When TiTaV2Ge2 (P4mm) is calculated with r²SCAN (remark: without LO-TO splitting), the ω_max(Γ) is 328 cm^-1. When tetragonal ZnSc2GeN4 (I-4) is calculated with r²SCAN (remark: without LO-TO splitting), the ω_max(Γ) is 700 cm^-1. When tetragonal GaCuMg4 (I422) is calculated with HSE (remark: without LO-TO splitting), the ω_max(Γ) is 266 cm^-1. We ran SevenNet-l3i5 (machine-learned potential) on tetragonal BiVZr (I4/mmm) (remark: without LO-TO splitting) and found that its ω_max(Γ) is 165 cm^-1. When trigonal SnInNaF6 (P312) (+1% (0001) biaxial strain) is calculated with WC (remark: without LO-TO splitting), the ω_max(Γ) is 500 cm^-1. When orthorhombic Zr3CuN (Pmmm) is calculated with MACE-MPA-0 (machine-learned potential) (remark: without LO-TO splitting), the ω_max(Γ) is 489 cm^-1. When O (Cmcm) is calculated with rVV10 (remark: without LO-TO splitting), the ω_max(Γ) is 1488 cm^-1. When monoclinic CdCu2GeSeTe3 (Cm) is calculated with MACE-MPA-0 (machine-learned potential) (remark: without LO-TO splitting), the ω_max(Γ) is 210 cm^-1.